[HSE06 (relaxed in HSE06)] N-doped amorphous Ga-Zn-O (one N_O, Ga:Zn = 2:1), at an O site originally bonded to Ga at 1.89 Å, Ga at 1.93 Å, Ga at 1.96 Å (remark: a learned potential made the glass; not checked against measurements, and a related check on crystals missed; one site in one model; includes a lasting rearrangement of the glass): energy of reaction of ½N2 with the oxygen vacancy of charge 0 to give a filled site of charge -1 (Fermi level at the bottom of the conduction band, negative if energetically favourable) = -1.23 eV, energy of reaction of ½N2 with the oxygen vacancy of charge +2 to give a filled site of charge -1 (Fermi level at the bottom of the conduction band, negative if energetically favourable) = -0.92 eV